Simulation summary

According to DFT-r2SCAN, ScTiGe (P4/nmm) has a density of states within about 0.4 eV of the Fermi level of 0.773 states/eV per atom and a highest zone-centre vibration of the computed cell of 314.4 cm⁻¹.
According to DFT-HSE06, LaZnGe (P-6m2) has a density of states within about 0.4 eV of the Fermi level of 0.488 states/eV per atom and a highest zone-centre vibration of the computed cell of 239.9 cm⁻¹.